Simulation summary

r²SCAN+rVV10 on r²SCAN geometries gives one impact of a neutral 35 eV Ar atom on fluorinated monoclinic HfO$_{2}$(-111) at a coverage of 18.3 F nm⁻² (incidence 0° from the normal, target 0.1 Å from the outermost atom, F, straight path 0.08 Å from F elevated 1.8 Å above the top and 0.69 Å from Hf at the top, T$_{slab}$ = 0 K, at the projectile's maximum-force instant) (remark: not checked against measurements; one trajectory, not a mean) a potential energy relative to the slab at rest and the projectile at infinity of 16.41 eV.

r2SCAN gives one impact of a neutral 5 eV Cl atom on Si(100)-(2×1), with one F on each dimer atom (incident along the normal, aimed at a point 0.1 Å from the highest Si atom, on a line that passes 0.59 Å from F 1.5 Å above the top and 0.10 Å from Si at the top, slab at 0 K, at the moment of the greatest force on the projectile) (remark: not checked against measurements; one trajectory, not a mean) a potential energy relative to the slab at rest and the projectile at infinity of 1.79 eV.